Computed values

Q: What does RPBE give for a perfect crystal of bcc Mo (uniaxial tensile strain perpendicular to (111) at 0 K, no Poisson contraction or shear, minimal cell precluding slip, positive in tension)?
A: The axial stress at an applied strain of 0% is -0.2 GPa, the axial stress at an applied strain of 3% is 10.0 GPa, the axial stress at an applied strain of 6% is 17.8 GPa, the axial stress at an applied strain of 9% is 23.5 GPa, the axial stress at an applied strain of 12% is 28.1 GPa and the axial stress at an applied strain of 15% is 31.8 GPa.

Q: What does r2SCAN+rVV10//rev-vdW-DF2 give for the reaction Ru(tmm)* → Ru* + tmm* on Ru(0001) (tmm: trimethylenemethane) (remark: the same calculation in rev-vdW-DF2 missed its lab check)?
A: The energy barrier for the surface reaction from the adsorbed initial state is 0.60 eV.

Q: What does r2SCAN meta-GGA give for MoP in P-6m2, No. 187 (WC-type, uniaxial tension along [10-10], other stress components relaxed) (remark: this method missed its lab check)?
A: The ideal tensile strength (ITS, first local maximum in true stress) is 32.8 GPa and the theoretical strength as a fraction of the modulus of elasticity E is 0.108.

Task: estimate the r2SCAN meta-GGA result for a Se-vacancy complex (SeSi–VSi) in diamond cubic Si in Fd-3m, No. 227 (N↑ − N↓ equivalent to 1 μB at q = +1 and 2 μB at q = 0) (remark: the spin is unsure; such values missed their lab check).
Answer: emission FWHM at 0 K for electron capture in charge state +1 0.12 eV

Task: estimate the transition-state theory on HSE06-D3(BJ)//r2SCAN+rVV10 result for the reaction Si(nBu)(OH)3 → C4H11O3Si* + H* (by O-H scission; Si(nBu)(OH)3 = butyltrihydroxysilane) on amorphous HfO2 surface with an OH density of 6.7 nm⁻² (A = 1.19 nm², P = 10 Pa) (remark: r2SCAN+rVV10 missed its lab check on sticking probabilities; one patch of a glass that a learned potential made; other bonds change too).
Answer: log10 of the first-order rate constant for reaction of the adsorbed species, in s⁻¹, at 250 °C 10.6

Q: What does HSE06 on r2SCAN geometries give for an O atom (bonded to 2 Ga and 1 Zn at 1.80 to 1.92 Å) in amorphous 1:3:2 indium-gallium-zinc oxide (defect-free, melt-quenched sample 2) (remark: such values missed their lab check; a learned potential made the glass)?
A: The ¹⁷O quadrupole coupling C_Q (eQV_zz/h) is 5.55 MHz.

Q: What does r2SCAN meta-GGA give for an O atom (bonded to 1 In, 2 Ga and 1 Zn; 2.58 Å from the defect) at an O vacancy holding one H (charge +1; as H on metal; the missing O was bonded to 2 In and 1 Ga; nearest metals Ga at 1.8 Å, In at 2.2 Å, In at 3.0 Å, Ga at 3.7 Å and Ga at 3.7 Å) in InGaZnO4 (amorphous) (remark: not checked against measurements; a learned potential made the glass; without the cell's charged background, about 0.2 eV higher per unit of positive charge; with the core hole its sign may differ)?
A: The initial-state contribution to the O 1s binding energy shift from the average over O atoms in the defect-free film is 0.71 eV and the O 1s BE shift (initial state only, same atom, defective minus pristine) is 0.16 eV.

Q: What does r2SCAN-D4//ωB97X-D3(BJ) give for the gas-phase dissociative electron attachment e⁻ + NiH(acac) → NiH⁻ + acac (acac: acetylacetonato) (remark: not checked against measurements; a ground state's spin is unsure)?
A: The reaction threshold energy from thermochemistry at 0 K is 3.24 eV.

Task: estimate the HSE06 on r2SCAN+rVV10 geometries result for a free-standing (0001) film of 4 cation layers cut from hexagonal (P-3m1) La2O3 (indexed on a 3.9 × 3.9 × 6.1 Å cell, bare) (remark: not checked against measurements; the k-mesh can miss a band edge).
Answer: χ (bulk CBM, two-surface average) 0.91 eV

Q: What does r2SCAN+rVV10 give for the reaction Al (adatom) + Ga (top layer) → Al (top layer) + Ga (adatom) (an adatom's exchange into the top layer) on bare GaAs(110) (1.35 nm² surface cell)?
A: The ZPVE correction to the activation barrier is -0.01 eV and the ΔZPE of reaction is 0.01 eV.

Task: estimate the r2SCAN+rVV10 result for antipolar orthorhombic (Pbca) ZrO2 with Ba on 3.12% of the cation sites and compensating vacancies on 1.56% of the O sites (clamped to the polar phase's (111) plane at +1% biaxial strain, in its own lowest orientation, one quasi-random Zr31BaO63 cell).
Answer: effective CN of Ba 7.3, average bond length of Ba 2.632 Å, effective CN of Zr 6.6, average bond length of Zr 2.153 Å, effective CN of O 3.3 and average bond length of O 2.152 Å

Q: What does transition-state theory on r2SCAN+rVV10 give for a single Cu adatom on Cu(100) with 1/4 ML of adsorbed N (remark: not checked against measurements; the added element's arrangement is assumed)?
A: The hop frequency per pathway in the easiest direction at 25 °C is 0.31 s⁻¹, the hop frequency per pathway in the easiest direction at 100 °C is 140 s⁻¹, the hop frequency per pathway in the easiest direction at 250 °C is 140000 s⁻¹ and the hop frequency per pathway in the easiest direction at 400 °C is 6.5e+06 s⁻¹.

Task: estimate the r2SCAN+rVV10 result for the reaction O-H* + O-Sn(NMe2)3* → (O)2Sn(NMe2)2* + HNMe2 (later ligand exchange; following O-H* + Sn(NMe2)4 → O-Sn(NMe2)3* + HNMe2; the grafted Sn is bonded to one O of the surface) on amorphous SiO2 with 4.1 OH per nm² (1.45 nm² cell) (remark: one patch of a glass that a learned potential made).
Answer: formed Sn-O bond length in the final state (FS) 2.01 Å

Task: estimate the r2SCAN with spin–orbit coupling + Boltzmann transport with a constant mean free path result for monoclinic TaS3 in P21/m (r2SCAN structure, axes b < a < c) (remark: not checked against measurements; without dispersion, so weakly bound layers or chains may lie too far apart).
Answer: transverse orbital magnetoresistance Δρ/ρ at Bλ = 100 T nm (averaged over three axes) 2.1 %, transverse orbital magnetoresistance Δρ/ρ at Bλ = 1000 T nm (averaged over three axes) 140 %, orbital Δρ/ρ (B ∥ I, three-axis average, Bℓ = 100 T nm) 0.58 % and orbital Δρ/ρ (B ∥ I, three-axis average, Bℓ = 1000 T nm) 24 %

Task: estimate the RPBE at r2SCAN's lattice result for a vacancy of O next to interstitial H in alpha-Al2O3 in R-3c (charge -1, C1 symmetry).
Answer: length of the shortest H–Al bond at the defect center 1.547 Å

Task: estimate the ωB97M-V//ωB97X-D3(BJ) result for the metathesis reaction IrF6 + TiCl4 → IrClF5 + TiCl3F in the gas phase (remark: not checked against measurements; strong spin-orbit coupling is left out).
Answer: enthalpy change from separated reactants to the quartet-path TS at 298 K 66.7 kJ/mol

Q: What does LAK ΔSCF on r2SCAN geometries give for an O atom (neighbours Ga at 1.85 Å (which has 4 O), Ga at 1.92 Å (4 O), Ga at 1.99 Å (4 O); 2.22 Å from the defect) at an O vacancy (charge +2; the missing O was bonded to 4 Ga; nearest metals Ga at 1.9 Å, Ga at 2.1 Å, Ga at 2.2 Å, Ga at 2.4 Å and Ga at 3.6 Å) in amorphous ternary oxide containing gallium and zinc in a mole ratio of 5 to 1 (remark: not checked against measurements; a learned potential made the glass; without the cell's charged background, about 0.2 eV higher per unit of positive charge)?
A: The core-electron binding energy shift ΔCEBE of O 1s from the O mean in the defect-free film is 0.98 eV.

Q: What does HSE06 hybrid DFT give for SnAuCu in I4/mmm, No. 139 (remark: not checked against measurements)?
A: The Fermi surface area (both spin channels included) is 28.6 Å⁻², the average carrier speed at the Fermi level is 13.7 ×10⁵ m/s and the N(E_F) is 0.255 states/(eV atom).

Task: estimate the DFT (PBEsol) result for the band of the rock of CH3 bonded to C (the 2nd highest in wavenumber of 4 such; 3 modes per cell) at the reacting site after the step Ge-H* + Hf(NEtMe)4 → Ge-Hf(NEtMe)3* + HNEtMe on Ge(100)-(2×1) with the dangling bond of each dimer atom saturated by H (cell area 1.3 nm²) (remark: not checked against measurements; the product may have lower forms).
Answer: IR intensity per cell with the field normal to the surface 6.6 km/mol

Q: What does r2SCAN+rVV10 give for Mg-doped antipolar orthorhombic Pbca Hf0.5Zr0.5O2 with 9.38% Mg on the cation sites and 4.69% charge-compensating O vacancies on the O sites (stress-free, Zr15Hf14Mg3O61 SQS supercell, one configuration)?
A: The cell volume per cation is 33.07 Å^3.

Q: What does HSE06-D3(BJ)//r2SCAN+rVV10 give for the reaction O-H* + HfCl4 → O-HfCl3* + HCl at a full inhibitor layer of butanal (bound by butanal + H* → C4H9O*; 3.0 per nm²), less one molecule per cell, on hydroxylated m-ZrO2(-111) with 4.5 bridging OH/nm² (1.33 nm² supercell) (remark: not checked against measurements)?
A: The net reaction energy with reactants and products at infinite separation is -1.91 eV.

Task: estimate the HSE06//r2SCAN+rVV10 result for the removal of one surface atom as InF(g) on initially bare InP(110), after adsorbing 6.1 HF per nm² (1.47 nm² cell) (remark: not checked against measurements; an upper bound).
Answer: removal energy at the easiest site found, with any ligands taken from the surface 3.04 eV

Q: What does HSE06-D3(BJ)//r2SCAN+rVV10 with a CCSD(T) cluster correction give for the reaction Si2H6(g) → SiH3* + SiH3* (dissociative adsorption; SiH3 goes to the Si atom and SiH3 to the Sn atom) at the two atoms of one dimer (bare Si and bare Sn) on Si(001)-(2×1) with all other surface sites capped by H (2.36 nm² surface cell) (remark: not checked against measurements; one fragment hasn't reached its own site; other bonds change too)?
A: The reaction energy ΔE, separated reactants → product is -0.59 eV.

Q: What does RPBE ΔSCF on r2SCAN+rVV10 geometries give for an O atom (bonded to H, and to Ti of the surface) of intact adsorbed OH on clean TiN(100) surface (0.86 nm⁻² coverage) (remark: not checked against measurements)?
A: The ΔE_B(O 1s) relative to O bound to 2 H in H2O(g), with the adsorbate-free work function φ added to the Fermi-referenced E_B is -6.19 eV.

Task: estimate the r2SCAN meta-GGA result for a H interstitial defect (H(i)) in AlTiN2 in I41/amd, No. 141 (a further low-energy defect structure, 1 N adjacent to the H atom, which lies 0.90 Å from the closest ideal N site).
Answer: shortest hydrogen-nitrogen distance 1.04 Å

Q: What does r2SCAN meta-GGA give for a Ga atom (with a share of the trapped electrons; neighbours O at 1.82, 1.86 and 1.90 Å; nearest metal In at 2.60 Å; 4.5 Å from the defect) at interstitial H (charge -1; as a hydroxyl; nearest metals Ga at 2.5 Å, In at 2.6 Å, In at 2.8 Å, In at 2.9 Å and In at 3.0 Å) in amorphous ternary oxide containing indium and gallium in a mole ratio of 1 to 1 (remark: not checked against measurements; a learned potential made the glass; metals trap two of the electrons, and in HSE06 such forms are almost never as stable as charge +1; includes a lasting rearrangement of the glass; without the cell's charged background, about 0.2 eV higher per unit of positive charge; with the core hole its sign may differ)?
A: The initial-state contribution to the Ga 1s binding energy shift from the average over Ga atoms in the defect-free film is -0.25 eV and the Ga 1s BE shift (initial state only, same atom, defective minus pristine) is -0.42 eV.

Task: estimate the HSE06 hybrid DFT result for a Si atom (bonded to 1 O at 1.67 Å, 1 N at 1.78 Å and 2 Si at 2.37 to 2.40 Å; 0.7 Å into the Si from the interface) in a stack of Si4O5N2 film on the Si(001) substrate (remark: one small model of the interface).
Answer: IAO atomic charge of silicon in the electronic ground state 0.94 e

Q: What does r2SCAN meta-GGA give for an O atom (bonded to 1 In, 1 Ga and 1 Zn; 3.04 Å from the defect) at an O vacancy holding one H (charge -1; as H on metal; the missing O was bonded to 1 In and 2 Zn; nearest metals Zn at 1.9 Å, Zn at 2.3 Å, Zn at 2.9 Å, In at 2.9 Å and Zn at 3.3 Å) in amorphous 1:1:2 indium-gallium-zinc oxide (remark: not checked against measurements; a learned potential made the glass; it may ionize in a larger cell; metals trap two of the electrons, and in HSE06 such forms are almost never as stable as charge +1; includes a lasting rearrangement of the glass; without the cell's charged background, about 0.2 eV higher per unit of positive charge; with the core hole its sign may differ)?
A: The initial-state contribution to the O 1s binding energy shift from the average over O atoms in the defect-free film is -0.23 eV and the O 1s BE shift (initial state only, same atom, defective minus pristine) is -0.03 eV.

Q: What does optB88-vdW//rev-vdW-DF2 give for cyclo-CH2CH2CH2CH2CH2CH adsorbed on Ir(111) (remark: the same calculation in rev-vdW-DF2 missed its lab check)?
A: The E_form using CH4 gas and H2 gas as references is 3.47 eV.

Task: estimate the r2SCAN+rVV10 with PBEsol's Born charges and ε∞ result for the 4-formula-unit SrTiO3 perovskite supercell with 1 Ba substituted for Sr ((111) film at -2% biaxial strain, space group Pm, pseudocubic axes a ≤ b ≤ c, single domain at 0 K and fixed strain) (remark: this method missed its lab check; a very soft mode makes the permittivity uncertain normal to the film; functionals disagree on how polar it is; for one orientation of the dopants; the cell is polar, so this may be a frozen ferroelectric's response; omits the quantum motion that keeps real SrTiO3 non-polar).
Answer: mean static relative permittivity 339, static relative permittivity along the film normal 550, static κ along the a axis 339, static ε_r along b 340 and c-axis static dielectric constant 340

Task: estimate the r2SCAN+rVV10 on r2SCAN geometries result for an extra Mg atom in silicon-rich hydrogenated amorphous silicon nitride (SiN:H) with 13% H (Fermi level at mid-gap) (remark: not checked against measurements; the glass is a bond-switching model; no lower charge was tried).
Answer: stable charge state q 0.00 e

Q: What does harmonic transition-state theory on r2SCAN+rVV10//rev-vdW-DF2 give for *MoOBr → *MoO + *Br on t-MoSi2(112) (tetragonal phase, Si-terminated) (remark: the same calculation in rev-vdW-DF2 missed its lab check on barriers)?
A: The log₁₀ of the forward rate constant k_f (s⁻¹) at 200 °C is 5.9, the log₁₀ of the forward rate constant k_f (s⁻¹) at 300 °C is 7.0, the log₁₀ of the forward rate constant k_f (s⁻¹) at 400 °C is 7.9 and the common logarithm of the rate constant of the back reaction in s⁻¹ per site, at 300 °C and unit coverages is 9.0.